Computed values

Mo₃S₃Br in R-3, #148 by r2SCAN => Mo–S nearest-neighbor distance 2.40 Å, Mo–Br nearest-neighbor distance 2.65 Å
W₄Gd₂O₁₅ in P2₁/c, #14 by r2SCAN => W–O nearest-neighbor distance 1.76 Å, Gd–O nearest-neighbor distance 2.30 Å
elpasolite ScNaK₂F₆ by r2SCAN => Sc–F nearest-neighbor distance 2.01 Å, Na–F nearest-neighbor distance 2.21 Å, K–F nearest-neighbor distance 2.98 Å
Sc₂GeTe₄ in C2/m, #12 by r2SCAN+rVV10 => Sc–Te nearest-neighbor distance 2.87 Å, Ge–Te nearest-neighbor distance 2.97 Å